Calculated properties

We ran PBEsol on Au₄PdY (R3m) and found that its formation energy per atom is -0.5 eV per atom.
When Ca₃AsClBr₂ (P4/mmm) is calculated with optB88-vdW, the formation energy per atom is -2.2 eV per atom.
We ran r²SCAN+rVV10 on Ba2TiSnO6 (Fm-3m) and found that its formation energy per atom is -3.0 eV per atom.
When AgC₆F₅ (Cmcm) is calculated with PET-MAD-S 1.6+D3(BJ) (machine-learned potential), the formation energy per atom is -0.7 eV per atom.
We ran mBEEF on V₂HfN (Cmmm) and found that its formation energy per atom is -0.8 eV per atom.
We ran r²SCAN on Ni₂CrCa₅O₈ (P4/mmm) and found that its formation energy per atom is -2.4 eV per atom.
We ran r²SCAN on Ga₃Ca₂Sr₂GeN₄ (Pm) (remark: doubtful: it includes the strain energy of another functional's geometry) and found that its formation energy per atom is -0.8 eV per atom.
When AlCa₂AgTe₄ (I4̄2m) is calculated with MACE-MPA-0 (machine-learned potential), the formation energy per atom is -0.9 eV per atom.
We ran r²SCAN on Mg5Y (P6/mmm) and found that its formation energy per atom is 0.0 eV per atom.
We ran SevenNet-0 (machine-learned potential) on Sn₂SeO₅ (P4̄2₁c) and found that its formation energy per atom is -1.1 eV per atom.
When Pd₄Au₄Ge (I4/mmm) is calculated with HSE06, the formation energy per atom is -0.2 eV per atom.
When CuAgCo₂ (P4mm) is calculated with PBEsol, the formation energy per atom is 0.2 eV per atom.
We ran r²SCAN+rVV10 on In₅PtHf (P4/mmm) and found that its formation energy per atom is -0.3 eV per atom.
We ran LDA+SOC on LaKI₄ (P4/mmm) and found that its formation energy per atom is -1.8 eV per atom.
We ran SevenNet-0 (machine-learned potential) on Sr4Al5Si (Amm2) and found that its formation energy per atom is -0.3 eV per atom.
When Zn₅Hg₂S₅Se₂ (R3m) is calculated with PBEsol, the formation energy per atom is -0.6 eV per atom.
When SnCuNi₂ (Pmmn) is calculated with RPA@r²SCAN, the formation energy per atom is -0.2 eV per atom.
When Al₄Cr (I4/m) is calculated with HSE06, the formation energy per atom is 0.1 eV per atom. Experiment gives Al4Cr (ε) a formation enthalpy of -85.9 kJ/mol.
When Cu5Pb (C2/m) is calculated with WC (remark: doubtful: it includes the strain energy of another functional's geometry), the formation energy per atom is 0.2 eV per atom.
When Sn₄PdNiRu₂Ta₄ (I4̄) is calculated with r²SCAN+rVV10, the formation energy per atom is -0.3 eV per atom.
We ran HSE06 on ZnCuAgGeTe₄ (I4̄) (remark: doubtful: it includes the strain energy of another functional's geometry) and found that its formation energy per atom is -0.3 eV per atom.
When CaFeNiSi2 (F222) is calculated with SevenNet-0 (machine-learned potential), the formation energy per atom is -0.6 eV per atom.
We ran PET-OMat-S (machine-learned potential) on W2RuNi (P4/mmm) and found that its formation energy per atom is 0.0 eV per atom.
When AgKC₂N₂ (R3̄m) is calculated with r²SCAN, the formation energy per atom is -0.1 eV per atom. In the lab, AgKC2N2 (P-31c) shows a formation enthalpy of -16.3 kJ/mol, or -0.0282 eV/atom (298.15 K).